Calculated properties

LC-ωPBE gives Li2BaCrO4 (lithium barium chromium oxide) (I-42m, #121) a mean atomic volume of 12.9 A^3/atom.
GGA-PBEsol predicts that Fe5WSi4 (iron tungsten silicide) (P4/mmm, #123) has a density of states within about 0.2 eV of the Fermi energy of 0.315 states/eV per atom, a VRH shear modulus G of 145.2 GPa, a Hill-averaged Young's modulus of 370.3 GPa, a single-crystal elastic constant C11 of 508.9 GPa, a single-crystal elastic constant C12 of 142.9 GPa and a single-crystal elastic constant C13 of 173.5 GPa.